crystal, space group, system, functional, remark, result
SiO2 on Si(001), -, "Si atom (bonded to 1 S at 2.05 Å and 3 Si at 2.30 to 2.41 Å; bonded to the added S; 0.7 Å into the Si from the interface) at a Si dangling bond (backed by three Si, a model of the Pb1 centre) with added S (charge -1; at the interface) in a stack", PBEsol ΔSCF on HSE06 geometries, atoms' shifts narrowly missed their lab check; one small model of the interface; the frozen core made Si's shifts 12% too large in test molecules, Si 2p binding energy minus its mean over interior atoms of the silicon without the defect -0.41 eV; Si 2p initial-state shift with respect to the average binding energy in the interior of the silicon without the defect -0.66 eV; final-state contribution to the Si 2p core-level shift relative to the mean line inside defect-free Si 0.25 eV
4H-SiC/SiO₂ heterostructure formed on the polar faces, -, "Si atom (bonded to 1 O at 1.64 Å, 2 C at 1.90 to 1.98 Å and 1 Si at 2.40 Å; 1.9 Å from the defect's centre; 0.6 Å into the 4H-SiC from the interface at the Si face (0001) of 4H-SiC) at a C vacancy (charge -2; 1.3 Å into the 4H-SiC from the interface at the Si face (0001) of 4H-SiC) in a stack", r²SCAN ΔSCF on HSE06 geometries, atoms' shifts narrowly missed their lab check; one small model of the interface; the frozen core made Si's shifts 12% too large in test molecules, XPS binding-energy shift of Si 2p from the same atom's defect-free value -1.99 eV
HfO₂/SiO₂ on Si₀.₇₅Ge₀.₂₅(001) pseudomorphically strained to Si, -, "Si atom (bonded to 1 F at 1.61 Å, 2 Ge at 2.34 to 2.35 Å and 1 Si at 2.42 Å; bonded to the added F; 0.7 Å into the Si0.75Ge0.25 from the Si0.75Ge0.25/SiO2 interface at the channel's lower face) at a Si dangling bond (backed by two Ge and one Si) with added F (charge 0; at the Si0.75Ge0.25/SiO2 interface at the channel's lower face) in a stack", HSE06 ΔSCF, atoms' shifts narrowly missed their lab check; one small model of the interface; the alloy is an ordered stand-in; the frozen core made Si's shifts 12% too large in test molecules, Si 2p CLS vs. the mean BE in the defect-free Si₀.₇₅Ge₀.₂₅ interior 1.06 eV
SiO₂ on the (001) surface of Si₀.₇₅Ge₀.₂₅ constrained in plane to the silicon lattice, -, Si atom (bonded to 3 O at 1.63 to 1.65 Å and 1 Si at 2.47 Å; 1.4 Å from the defect's centre; 5.9 Å into the amorphous SiO2 from the other interface) at an O vacancy (charge 0; 5.6 Å into the amorphous SiO2 from the interface) in a stack, HSE06 ΔSCF, atoms' shifts narrowly missed their lab check; one small model of the interface; the alloy is an ordered stand-in; the frozen core made Si's shifts 12% too large in test molecules; includes this model's interface dipole, Si 2p CLS vs. the mean BE in the defect-free Si₀.₇₅Ge₀.₂₅ interior 3.58 eV
Si₄O₅N₂ on (001)-oriented Si, -, "Si atom (bonded to 1 H at 1.47 Å, 1 N at 1.71 Å and 2 Si at 2.33 to 2.35 Å; bonded to the added H; 1.2 Å into the Si from the interface) at interstitial H (charge -1; 0.1 Å into the amorphous Si4O5N2 from the interface) in a stack", r²SCAN ΔSCF on HSE06 geometries, atoms' shifts narrowly missed their lab check; one small model of the interface; the frozen core made Si's shifts 12% too large in test molecules, Si 2p binding energy minus its mean over interior atoms of the silicon without the defect 0.12 eV
zircon-type HfSiO₄, -, "Al dopant on a Si site adjacent to antisite Si on the Hf sublattice (Al(Si)–Si(Hf)), charge -1, atom: Si with 5 O at 1.70 to 1.91 Å and 1 Si at 2.55 Å, part of the defect", r²SCAN ΔSCF, such values missed their lab check; the frozen core may make Si's shifts 10 to 20% too large, "Si 2p core-level shift relative to the perfect crystal 1.78 eV; Si 2p BE shift due to initial-state effects, relative to the perfect lattice 2.07 eV; final-state contribution to the Si 2p core-level shift relative to the perfect crystal -0.29 eV"
4H-SiC, P63mc, "Al on Si's site next to interstitial C, 4H polytype, charge -1, on the Si site with 4 C at 1.88 to 1.89 Å and the C site with 4 Si at 1.88 to 1.90 Å, atom: Si with 5 C at 1.85 to 1.93 Å, 1.9 Å from the defect", HSE06 ΔSCF on r²SCAN geometries, such values missed their lab check; the frozen core may make Si's shifts 10 to 20% too large, silicon 2p core-electron binding energy minus its value at the same site in the defect-free lattice -0.60 eV; Si 2p XPS chemical shift vs. the mean of all silicon sites in the defect-free crystal -0.58 eV
bilayer model 2 of a-SiO₂ on top of a-InGaZnO₄, -, Si atom (bonded to 1 H at 1.53 Å and 3 O at 1.58 to 1.60 Å; bonded to the added H; 3.4 Å into the amorphous SiO2 from the interface) at an O vacancy with added 2 H (charge +2; 1.1 Å into the amorphous SiO2 from the interface) in a stack, PBEsol ΔSCF on HSE06 geometries, atoms' shifts narrowly missed their lab check; one small model of the interface; the frozen core made Si's shifts 12% too large in test molecules, "Si 2p core-electron binding energy shift (ΔCEBE), zeroed at the interior average of the amorphous SiO₂ film without the defect 0.47 eV; Si 2p binding energy shift due to initial-state effects, relative to the line averaged over the interior of the amorphous SiO₂ before the defect is introduced 0.89 eV; total minus initial-state Si 2p BE shift, both measured from the mean line inside the amorphous SiO₂ with the defect absent -0.42 eV"
HfO₂/SiO₂ on a (001)-oriented silicon substrate, -, Si atom (bonded to 4 O at 1.61 to 1.62 Å; 2.6 Å from the defect's centre; 2.7 Å into the amorphous SiO2 from the Si/SiO2 interface at the channel's lower face) at an O vacancy (charge 0; 2.5 Å into the amorphous SiO2 from the Si/SiO2 interface at the channel's lower face) in a stack, r²SCAN ΔSCF on HSE06 geometries, atoms' shifts narrowly missed their lab check; one small model of the interface; atoms move off their sites; the frozen core made Si's shifts 12% too large in test molecules, XPS binding-energy shift of Si 2p from the same atom's defect-free value -0.38 eV